DFT results

* bcc Mo(110) / 4 atomic planes of bcc Ta(110) / CsCl-type NiAl(110) junction, listed from the bottom up, matched at 6:6:4 surface cells, strained by up to 2.4%, each crystal's close-packed rows turned from the last one's by 0° then 16°: RPBE (remark: the same calculation in r2SCAN missed its lab check; an idealized interface; a layer is distorted or partly rebuilt) work of adhesion (between the lower Mo and the Ta) 5.19 J/m², adhesion work at the Ta/top NiAl interface 3.10 J m-2
* interface between hcp Ru(0001) and fcc Rh(111), listed from the bottom up, strained by up to 0.3%, each crystal's close-packed rows turned from the last one's by 22°: DFT (PBEsol) (remark: the same calculation in r2SCAN missed its lab check; an idealized interface) work of adhesion between bottom Ru and top Rh 4.89 J m-2
* the coincidence interface of Pnma NiSi(010) with Ta-terminated WC-type TaN(0001), matched at 5:19 surface cells, rotated by 7.4°, TaN strained by 3.5% and -3%: DFT (PBEsol) (remark: the same calculation in r2SCAN missed its lab check; an idealized interface; the partner is strained, as a thick film wouldn't be; a lower structure may exist) W_adh 4.72 J m-2, separation energy of the interface, with interfacial atoms staying on their original sides 4.75 J m-2
* the coincidence interface of Ir(111) with bcc Ta(110), matched at 6:5 surface cells, rotated by 19.5°, Ta strained by 0.8% and -1.3%: DFT (r2SCAN) (remark: this method missed its lab check; an idealized interface) W_adh 5.70 J m-2
* the coincidence interface of Ir(111) with N-terminated WC-type TaN(0001), matched at 16:13 surface cells, rotated by 13.9°, TaN strained by 2.7% and 2.7%: DFT (r2SCAN) (remark: this method missed its lab check; an idealized interface; its electronic or magnetic state is unsure; the parted face is only metastable) W_adh 2.29 J m-2
* the fcc Ir(111) / 4 atomic planes of bcc Nb(110) / fcc Ir(111) junction, listed from the bottom up, matched at 6:5:6 surface cells, strained by up to 0.8%, each crystal's close-packed rows turned from the last one's by 19° then 19°, the two leads aligned: DFT (r2SCAN) (remark: this method missed its lab check; an idealized interface) adhesion energy per unit area between the Nb and the upper Ir 5.32 J m-2
* coincidence interface of W(110) with N-terminated TiN(111), matched at 14:13 surface cells, rotated by 0.8°, TiN strained by 0.8% and -2.2%: DFT (PBEsol) (remark: the same calculation in r2SCAN missed its lab check; an idealized interface) W_adh 5.53 J m-2, separation energy of the interface, with interfacial atoms staying on their original sides 5.85 J m-2
* interface between hcp Ti(0001) and fcc Rh(111), listed from the bottom up, matched at 13:16 surface cells, strained by up to 0.8%, each crystal's close-packed rows turned from the last one's by 14°: DFT (PBEsol) (remark: the same calculation in r2SCAN missed its lab check; an idealized interface) work of adhesion between bottom Ti and top Rh 5.69 J m-2
* hcp–bcc heterophase boundary joining Os(0001) to W(110), listed from the bottom up, matched at 15:14 surface cells, strained by up to 1%, each crystal's close-packed rows turned from the last one's by 11°: DFT (r2SCAN) (remark: this method missed its lab check; an idealized interface) work of adhesion between bottom Os and top W 5.59 J m-2
* coincidence interface of Ir(111) with Si-terminated 3C-SiC(111), matched at 4:3 surface cells, rotated by 30°, SiC strained by 1.9% and 1.9%: r2SCAN+rVV10 (remark: the same calculation in r2SCAN missed its lab check; an idealized interface) W_adh 5.03 J m-2
* Ta-terminated rock-salt TaN(111) / C11b MoSi2(110) junction, listed from the bottom up, matched at 7:3 surface cells, strained by up to 2.6%, each crystal's close-packed rows turned from the last one's by 19°: DFT (r2SCAN) (remark: this method missed its lab check; an idealized interface) work of adhesion per unit area for MoSi₂ atop TaN 4.76 J m-2
* rocksalt-TiN(001)/fcc-Ir(111) interface, listed from the bottom up, matched at 11:16 surface cells, strained by up to 1.8%, each crystal's close-packed rows turned from the last one's by 4°: DFT (PBEsol) (remark: the same calculation in r2SCAN missed its lab check; an idealized interface; a lower structure may exist) Ir-on-TiN work of adhesion 2.06 J m-2
* CsCl-type NiAl(110) / one sheet of graphene / CsCl-type NiAl(110) junction, listed from the bottom up, matched at 8:18:8 surface cells, strained by up to 1.4%, close-packed rows parallel, taking the sheet's zigzag rows: rev-vdW-DF2 (remark: the same calculation in r2SCAN missed its lab check; an idealized interface; a lower structure may exist) work of adhesion (between the graphene and the upper NiAl) 0.35 J/m²
* fcc Rh(111) / 1 atomic plane of bcc Mo(110) / fcc Rh(111) junction, listed from the bottom up, matched at 6:5:6 surface cells, strained by up to 3%, each crystal's close-packed rows turned from the last one's by 19° then 19°, the two leads twinned: DFT (PBEsol) (remark: the same calculation in r2SCAN missed its lab check; an idealized interface; a layer is distorted or partly rebuilt) adhesion energy per unit area between the Mo and the upper Rh 5.96 J m-2
* the fcc Rh(111) / 3 atomic planes of N-terminated rock-salt TiN(111) / fcc Rh(111) junction, listed from the bottom up, matched at 9:7:9 surface cells, strained by up to 1.2%, each crystal's close-packed rows turned from the last one's by 19° then 19°, the two leads aligned: DFT (PBEsol) (remark: the same calculation in r2SCAN missed its lab check; an idealized interface) interface work of adhesion, TiN/top Rh 3.08 J m-2
* CsCl-type NiAl(110) / CsCl-type RuAl(110) junction, listed from the bottom up, strained by up to 2.1%, close-packed rows parallel: RPBE (remark: the same calculation in r2SCAN missed its lab check; an idealized interface) work of adhesion per unit area for RuAl atop NiAl 3.75 J m-2
* fcc Cu(111)/TiN(111)/fcc Cu(111) junction with 3 atomic layers of N-terminated rock-salt TiN, listed from the bottom up, matched at 13:9:13 surface cells, strained by up to 1%, each crystal's close-packed rows turned from the last one's by 14° then 14°, the two leads aligned: DFT (r2SCAN) (remark: this method missed its lab check; an idealized interface) interface work of adhesion, TiN/top Cu 3.61 J m-2
* coincidence interface of Rh(111) with β-Si3N4(0001), matched at 25:3 surface cells, rotated by 30°, Si3N4 strained by 2% and 2%: r2SCAN+rVV10 (remark: the same calculation in r2SCAN missed its lab check; an idealized interface) W_adh 3.03 J m-2
* the fcc Rh(111) / C11b WSi2(110) junction, listed from the bottom up, matched at 3:1 surface cells, strained by up to 1.7%, close-packed rows parallel: RPBE (remark: the same calculation in r2SCAN missed its lab check; an idealized interface) work of adhesion between bottom Rh and top WSi₂ 4.12 J m-2
* hcp Ru(0001) / P63/mmc Al3Ir(11-20) junction, listed from the bottom up, matched at 17:2 surface cells, strained by up to 2.5%, each crystal's close-packed rows turned from the last one's by 9°: DFT (r2SCAN) (remark: this method missed its lab check; an idealized interface) work of adhesion between bottom Ru and top Al₃Ir 4.09 J m-2
* the L12 Al3Sc(111) / 7 atomic planes of N-terminated rock-salt TiN(111) / L12 Al3Sc(111) junction, listed from the bottom up, matched at 1:4:1 surface cells, strained by up to 2.3%, close-packed rows parallel, the two leads aligned: RPBE (remark: the same calculation in r2SCAN missed its lab check; an idealized interface) work of adhesion, TiN and upper Al₃Sc 3.60 J m-2
* bcc Mo(110) / Pnma Rh2Si(010) junction, listed from the bottom up, matched at 6:1 surface cells, strained by up to 2.4%, each crystal's close-packed rows turned from the last one's by 5°: DFT (PBEsol) (remark: the same calculation in r2SCAN missed its lab check; an idealized interface) work of adhesion between bottom Mo and top Rh₂Si 5.01 J m-2
* the fcc Cu(111) / C49 HfSi2(001) junction, listed from the bottom up, matched at 19:4 surface cells, strained by up to 1.9%, each crystal's close-packed rows turned from the last one's by 1°: RPBE (remark: the same calculation in r2SCAN missed its lab check; an idealized interface) work of adhesion between bottom Cu and top HfSi₂ 1.78 J m-2
* L12 Al3Sc(111) / C54 TiSi2(001) junction, listed from the bottom up, matched at 3:4 surface cells, strained by up to 2.7%, close-packed rows parallel, with a the shortest axis and c the longest: DFT (r2SCAN) (remark: this method missed its lab check; an idealized interface) work of adhesion per unit area for TiSi₂ atop Al₃Sc 2.52 J m-2
* rock-salt TiN(001) / Al-terminated θ-CuAl2(110) junction, listed from the bottom up, matched at 12:5 surface cells, strained by up to 2.2%, each crystal's close-packed rows turned from the last one's by 16°: DFT (r2SCAN) (remark: this method missed its lab check; an idealized interface; a lower structure may exist) work of adhesion per unit area for CuAl₂ atop TiN 1.13 J m-2
* the fcc Cu(111) / Mo-terminated A15 Mo3Si(001) junction, listed from the bottom up, matched at 17:4 surface cells, strained by up to 1.9%, each crystal's close-packed rows turned from the last one's by 7°: DFT (r2SCAN) (remark: this method missed its lab check; an idealized interface; a lower structure may exist) work of adhesion between bottom Cu and top Mo₃Si 3.56 J m-2
* the bcc Mo(110) / 7 atomic planes of hcp Ru(0001) / bcc Mo(110) junction, listed from the bottom up, matched at 14:15:14 surface cells, strained by up to 1.8%, each crystal's close-packed rows turned from the last one's by 11° then 11°: RPBE (remark: the same calculation in r2SCAN missed its lab check; an idealized interface) adhesion energy per unit area between the Ru and the upper Mo 4.23 J m-2
* fcc Cu(111)/TaN(111)/fcc Cu(111) junction with 11 atomic layers of Ta-terminated rock-salt TaN, listed from the bottom up, matched at 13:9:13 surface cells, strained by up to 1.5%, each crystal's close-packed rows turned from the last one's by 14° then 14°, the two leads aligned: DFT (PBEsol) (remark: the same calculation in r2SCAN missed its lab check; an idealized interface; a lower structure may exist) interface work of adhesion, TaN/top Cu 4.28 J m-2
* (111) fcc Al / (110) C11b WSi₂ heterojunction, listed from the bottom up, matched at 7:3 surface cells, strained by up to 2.6%, each crystal's close-packed rows turned from the last one's by 19°: RPBE (remark: the same calculation in r2SCAN missed its lab check; an idealized interface) work of adhesion between bottom Al and top WSi₂ 2.10 J m-2
* Si-terminated fluorite CoSi2(111) / C54 TiSi2(001) junction, listed from the bottom up, matched at 7:4 surface cells, strained by up to 2.3%, each crystal's close-packed rows turned from the last one's by 10°, with a the shortest axis and c the longest: DFT (r2SCAN) (remark: this method missed its lab check; an idealized interface) work of adhesion per unit area for TiSi₂ atop CoSi₂ 2.46 J m-2
* fcc Ir(111) / 4 atomic planes of fcc Rh(111) / fcc Ir(111) junction, listed from the bottom up, strained by up to 0.8%, close-packed rows parallel, the two leads aligned: RPBE (remark: the same calculation in r2SCAN missed its lab check; an idealized interface) adhesion energy per unit area between the Rh and the upper Ir 3.98 J m-2
* Al-terminated θ-CuAl2(110) / C54 TiSi2(001) junction, listed from the bottom up, strained by up to 1.4%, each crystal's close-packed rows turned from the last one's by 1°, with a the shortest axis and c the longest: DFT (PBEsol) (remark: the same calculation in r2SCAN missed its lab check; an idealized interface; a lower structure may exist) work of adhesion per unit area for TiSi₂ atop CuAl₂ 2.75 J m-2